Calculated properties

With HSE06 hybrid DFT, we obtain for Sn-site Ni in tetragonal Zn2SnO4 [#91] (remark: this method missed its lab check on levels) a zero-phonon line (ZPL) for hole capture at q = -1 of 1.70 eV, a Franck-Condon shift dFC for capture of a hole by a center of charge -1 of 1.03 eV, an average phonon energy for hole capture in charge state -1 of 54 meV, a lower-bound Huang-Rhys factor for capture of a hole by the defect with charge -1 of 19.0, a classical activation barrier to radiationless hole capture at a centre of charge -1 of 0.11 eV and a photoluminescence peak energy for radiative recombination of a valence-band hole with the defect in charge state -1 of 0.67 eV.

Calculations on a bilayer of GaSe-type Ga2SeTe (Se-Ga-Ga-Te from the bottom) on GaSe-type Ga2SeTe (Te-Ga-Ga-Se from the bottom) with its upper layer shifted 1/6 of the cell's long diagonal from AbbA AbbA stacking (sites lettered from the bottom, anions in capitals, AbbA BccB is at 1/3) with r²SCAN+rVV10 (remark: not checked against measurements) yield a relative stacking energy (AbbA BccB set to zero) of 51.76 meV per unit cell, a vertical separation between the closest atomic planes of neighboring layers of 3.665 Å and a potential step (top vacuum minus bottom vacuum) of -1.3 mV.

Calculations on an ordered monolayer of the thiol C12H10S (R-SH → RS* + ½ H2, R = biphenyl-4-yl) on (111) face of bare aluminum (3.63 molecules/nm², 1 per cell) with r²SCAN+rVV10 on rev-vdW-DF2 geometries (remark: not checked against measurements) yield a work function of the bare surface of 4.17 eV.

With binary-encounter-Bethe (BEB) theory on G0W0 levels//ωB97X-D3(BJ), we obtain for gaseous CF3NO (name: trifluoronitrosomethane) (remark: not checked against measurements) an electron impact energy at maximum σ_ion of 114 eV.

Calculations on a pair made of O-site F and an O-site vacancy in alpha-quartz GeO2 [#152] (q = 0, S = 1/2, approximately C1 symmetry) with HSE06 hybrid DFT (remark: this charge is never the stable one) yield a combined contribution of all fluorine atoms to the net spin magnetisation of 0.01 electrons, a combined contribution of all germanium atoms to the net spin magnetisation of 0.61 electrons and a combined contribution of all oxygen atoms to the net spin magnetisation of 0.38 electrons.

With r2SCAN meta-GGA, we obtain for Cu_i at the Cd-terminated core of the 30° Shockley partial in cubic CdTe [#216] (Burgers vector 1/6⟨112⟩, line along ⟨110⟩, glide plane (111), core structure: glide set, unreconstructed, one defect per 18.5 Å of line) (remark: not checked against measurements; includes the potential of a charged line, which depends on the cell) a core-site defect level (+1/-1) above bulk Ev of 0.85 eV.

Calculations on near-interface V_N, SiO2 on the polar faces of Al0.25Ga0.75N (depth 5.9 Å in Al0.25Ga0.75N, interface 2 = N-polar (000-1) Al0.25Ga0.75N meeting SiO2, 2 Al + 2 Ga nearest neighbours) with HSE06 hybrid DFT (remark: one site in one model; this method missed its lab check) yield a thermodynamic charge-state transition energy (0/-1) measured from the valence band top of amorphous SiO2 of 4.40 eV and a CTL (0/-1) depth below the a-SiO2 CBM of 3.07 eV.

With DFT (PBEsol), we obtain for Cl substituting for Si at the coincidence interface of C54 TiSi2(001) with N-terminated wurtzite AlN(000-1) (one solute atom per 0.79 nm², matched at 4:9 surface cells, rotated by 0.1°, AlN strained by 2.5% and 1.9%, with a the shortest axis and c the longest) (remark: the same calculation in r2SCAN missed its lab check; an idealized interface, with no sites tried inside the AlN; may depend strongly on the coverage; the conductor would break within itself first; the fracture surfaces are metastable; includes a transfer of charge that parted faces wouldn't have) a solute-induced change in the work of separation per solute atom in the Rice-Wang model, solute on the AlN side after fracture (negative = embrittling) of -0.43 eV.